Computed values

Q: What does r²SCAN give for W2MoB2 [P4/mbm]?
A: The cell volume per atom is 11.4 Å³ per atom.

Task: estimate the HSE result for monoclinic Zr2GeS5Te [Cm, no. 8] (remark: doubtful: it includes the strain energy of another functional's geometry).
Answer: enthalpy of formation -1.10 eV atom⁻¹

Task: estimate the PET-OMat-S (machine-learned potential) result for monoclinic La6AsPSe4 [C2/m, no. 12] (remark: without LO-TO splitting).
Answer: highest phonon wavenumber at q = 0 (without LO–TO splitting) 241 cm-1

Task: estimate the GGA-PBEsol result for Ge3C [R3m] (-2.25% uniaxial strain along [11-20]).
Answer: average band velocity magnitude at EF 4.382 10⁵ m/s, ħω_p (directional average) 2.993 eV, ρ × λ (directional average) 32.20 10⁻¹⁶ Ω m², strain energy 3.077 meV atom⁻¹ and uniaxial normal stress (compression negative) -2.528 GPa